Calculated properties

## chalcopyrite CdSnAs2, (110) surface, 6.5 Å thick film
PET-OMat-S (machine-learned potential) results
surface energy: 0.5 J/m2

## Ba3ZrSn2O9 (P4/mmm), neutral Zr-on-Sn antisite, 30-atom cell, from the pure elements
PET-OMat-S (machine-learned potential) results
defect formation energy: -5.7 eV

## tetragonal Pb4SnS3Te2 (I4mm), (010) surface, 6.2 Å thick film
DFT (PBE) results
ionization energy: 3.9 eV

## monoclinic ordered In0.25Ga0.75As0.25P0.25Sb0.5 (Cm)
SevenNet-0 (machine-learned potential) results
energy of formation: -0.2 eV/atom

## monoclinic BaSeS3 (P2_1/m)
PET-OMat-S (machine-learned potential) results
energy of formation: -0.8 eV/atom

## CuPt-ordered InAlP2 (R3m), (11-20) surface, 4.0 Å film
PBE+D3(BJ) results
ionization energy: 5.6 eV

## HfZr3O8 (P-4m2), La substituting for Zr (site 1 of 2), 8.33% La
DFT (PBEsol) results
remark: doubtful
net spin moment of the cell: 0.997 μB

## TiN, (110) surface, 7.4 Å thick film
DFT (PBE) results
remark: doubtful: it includes the strain energy of another functional's geometry
surface energy: 2.7 J/m2

## orthorhombic Cu3Sn (Pmmn), (100) surface, 4.3 Å thick film
DFT (PBE) results
work function: 4.4 eV

## orthorhombic GeSe
PET-OMAD-S (machine-learned potential) results
remark: doubtful: it includes the strain energy of another functional's geometry
energy of formation: -0.2 eV/atom
expt.: formation enthalpy = -50.3 kJ/mol (298.15 K)

## trigonal HfNbSnS6 (P3m1), Zr replacing Hf (ZrHf), 1 out of 4
DFT-LDA results
density of states within about 0.4 eV of the Fermi level: 0.262 states/eV per atom

## WRuO4 (P-421m)
DFT (PBEsol) results
shear modulus (Hill average): 109.7 GPa
Young's modulus (Hill average): 292.2 GPa
elastic constant C11: 378.1 GPa
elastic constant C12: 288.0 GPa
elastic constant C13: 218.9 GPa
elastic constant C33: 405.9 GPa